Q: What does PBEsol give for P42/nmc tetragonal HfO$_{2}$ containing 9.38% yttrium and 9.38% phosphorus on the metal sites (stress-free, one quasi-random Hf26Y3P3O64 cell) (remark: not checked against measurements; the tetragonal cell is distorted, and is tetragonal only on average; the cell is held, and may deform if free)?
A: The ⟨ε$_{∞}$⟩ is 4.85.

Q: What does r2SCAN give for Mn on Ga's site in zinc-blende GaAs (F-43m) (net spin 4 μB at charge 0 and 5 μB at charge -1) (remark: depends on the cell's size; such values missed their lab check)?
A: The emission linewidth at 0 K for electron capture by the 0 charge state is 0.08 eV and the emission linewidth at 0 K for hole capture by the -1 charge state is 0.07 eV.

Task: estimate the rev-vdW-DF2 result for the Co(CO)$_{3}$(NO)/CoSi(100) adsorption system (Co/Si-terminated, 20.5 Co/nm² preadsorbed) (1.17 nm² cell) (remark: this method missed its lab check on clean surfaces; an adsorbed state may be short-lived; it may split as it lands).
Answer: surface binding energy of the adsorbate, E$_{b}$ (negative if bound) -3.75 eV

Q: What does r2SCAN give for the H$_{\mathrm{i}}$–P$_{\mathrm{Si}}$ center in beta-Si$_{3}$N$_{4}$ (charge 0, Cs symmetry, local vibrational mode: the 2nd highest of 3) (remark: may lie within the host's longitudinal optical band)?
A: The squared amplitude of the normalised mass-weighted eigenvector on one N atom at a distance of 1.00 Å from the defect H is 0.45, the fractional contribution of the defect's hydrogen atom to the kinetic energy of the mode is 0.39, the modal KE fraction (nearby Si, higher value of 2) is 0.03, the mode kinetic energy fraction on the smaller contributor of 2 nearby Si atoms is 0.03 and the tilt of the defect H atom's oscillation direction away from the c-axis is 90 deg.